First-principles data

## monoclinic zirconia (P21/c, #14), Zr-site Be, charge -1, spin 1/2, about C1 symmetry, nucleus: Zr with 7 O at 2.03 to 2.29 Å, 4.25 Å from the atom with the most spin
PBEsol on HSE06 geometries results
remark: this charge is never the stable one
⁹¹Zr nuclear quadrupole coupling constant (NQCC): 24.7 MHz
net unpaired spin inside the atomic Voronoi polyhedron: 0.009 electrons

## HZO (HfZrO4) (Pc, #7), complex of Hf-site Sr and Hf-site Sr, polar orthorhombic phase, Hf and Zr in alternate (001) planes, charge -1, spin 1/2, about C1 symmetry, nucleus: Zr with 7 O at 2.03 to 2.38 Å, 2.11 Å from the atom with the most spin
PBEsol on HSE06 geometries results
remark: this charge is never the stable one; the sign means little, as η is near 1
⁹¹Zr nuclear quadrupole coupling constant (NQCC): -20.4 MHz